At the r2SCAN+U level, tetragonal cerium orthoniobate [No. 88] shows an avg. Bader charge (Ce) of 2.24 e, an avg. Bader charge (Nb) of 2.76 e and an avg. Bader charge (O) of -1.25 e. According to r²SCAN, tetragonal AlCa4Mg3 [No. 123] has an avg. Bader charge (Ca) of 1.22 e, an avg. Bader charge (Mg) of -1.06 e and an avg. Bader charge (Al) of -1.70 e. At the r²SCAN level, Sc4AuGaO [Cmcm] shows an avg. Bader charge (Sc) of 1.55 e, an avg. Bader charge (Au) of -2.50 e, an avg. Bader charge (Ga) of -2.15 e and an avg. Bader charge (O) of -1.53 e. At the r²SCAN level, orthorhombic Co2CrPt3 [No. 65] shows an avg. Bader charge (Cr) of 1.04 e, an avg. Bader charge (Co) of 0.56 e and an avg. Bader charge (Pt) of -0.72 e. At the r²SCAN level, Mg2AuZn [Cmcm] shows an avg. Bader charge (Mg) of 1.55 e, an avg. Bader charge (Au) of -2.62 e and an avg. Bader charge (Zn) of -0.47 e. At the r²SCAN level, hexagonal Mg6RhSb2 [No. 189] shows an avg. Bader charge (Mg) of 1.51 e, an avg. Bader charge (Rh) of -4.17 e and an avg. Bader charge (Sb) of -2.44 e. At the r²SCAN level, orthorhombic Ag9In3Sr2 [No. 63] shows an avg. Bader charge (Sr) of 1.40 e, an avg. Bader charge (Ag) of -0.35 e and an avg. Bader charge (In) of 0.11 e. According to r²SCAN, rhombohedral B2CdHfO6 [No. 148] has an avg. Bader charge (Cd) of 1.42 e, an avg. Bader charge (Hf) of 2.80 e, an avg. Bader charge (B) of 2.42 e and an avg. Bader charge (O) of -1.51 e. According to r²SCAN, orthorhombic MgRh6Zr5 [No. 71] has an avg. Bader charge (Mg) of 1.57 e, an avg. Bader charge (Zr) of 1.61 e and an avg. Bader charge (Rh) of -1.61 e. At the r²SCAN level, monoclinic C3Ga3Y2Zr4 [No. 15] shows an avg. Bader charge (Y) of 1.70 e, an avg. Bader charge (Zr) of 1.64 e, an avg. Bader charge (Ga) of -1.16 e and an avg. Bader charge (C) of -2.16 e. According to r²SCAN, VPd3Pt4 [I4/mmm] has an avg. Bader charge (V) of 1.44 e, an avg. Bader charge (Pd) of 0.02 e and an avg. Bader charge (Pt) of -0.37 e. At the r2SCAN+rVV10 level, orthorhombic Ba2CdS3 [No. 62] shows an avg. Bader charge (Ba) of 1.48 e, an avg. Bader charge (Cd) of 0.81 e and an avg. Bader charge (S) of -1.26 e. According to r²SCAN, orthorhombic Ga2NiTb [No. 63] has an avg. Bader charge (Tb) of 1.50 e, an avg. Bader charge (Ni) of -0.83 e and an avg. Bader charge (Ga) of -0.33 e. According to r²SCAN, BaMgInGa2 [I-4m2] has an avg. Bader charge (Ba) of 1.19 e, an avg. Bader charge (Mg) of 1.40 e, an avg. Bader charge (In) of -0.39 e and an avg. Bader charge (Ga) of -1.10 e. According to r²SCAN, tetragonal Ga3PdSc4 [No. 123] has an avg. Bader charge (Sc) of 1.45 e, an avg. Bader charge (Pd) of -1.68 e and an avg. Bader charge (Ga) of -1.37 e. According to r²SCAN, orthorhombic CdGd2In2LaMg3 [No. 38] has an avg. Bader charge (La) of 1.26 e, an avg. Bader charge (Gd) of 1.32 e, an avg. Bader charge (Mg) of 1.24 e, an avg. Bader charge (Cd) of -2.84 e and an avg. Bader charge (In) of -2.38 e. According to r2SCAN+U, trigonal CeF6NiRb [No. 163] has an avg. Bader charge (Rb) of 0.93 e, an avg. Bader charge (Ce) of 2.32 e, an avg. Bader charge (Ni) of 1.48 e and an avg. Bader charge (F) of -0.79 e. At the r²SCAN level, tetragonal AlS4Y5 [No. 87] shows an avg. Bader charge (Y) of 1.68 e, an avg. Bader charge (Al) of -1.86 e and an avg. Bader charge (S) of -1.63 e. At the r²SCAN level, tetragonal La2MgY [No. 99] shows an avg. Bader charge (La) of 0.18 e, an avg. Bader charge (Y) of 0.50 e and an avg. Bader charge (Mg) of -0.81 e. According to r²SCAN, hexagonal Ir3Nb2Zr3 [No. 193] has an avg. Bader charge (Zr) of 1.42 e, an avg. Bader charge (Nb) of 1.09 e and an avg. Bader charge (Ir) of -2.15 e. According to r²SCAN, hexagonal CGe3Y5 [No. 193] has an avg. Bader charge (Y) of 1.65 e, an avg. Bader charge (Ge) of -2.04 e and an avg. Bader charge (C) of -2.15 e. At the r²SCAN level, Ga3Sn2 [R-3m] shows an avg. Bader charge (Ga) of -0.04 e and an avg. Bader charge (Sn) of 0.06 e. According to r2SCAN+rVV10, tetragonal Ba4BiP [No. 123] has an avg. Bader charge (Ba) of 1.08 e, an avg. Bader charge (Bi) of -2.13 e and an avg. Bader charge (P) of -2.07 e. At the r²SCAN level, cubic FeIrNb6 [No. 200] shows an avg. Bader charge (Nb) of 0.52 e, an avg. Bader charge (Fe) of -0.89 e and an avg. Bader charge (Ir) of -2.25 e.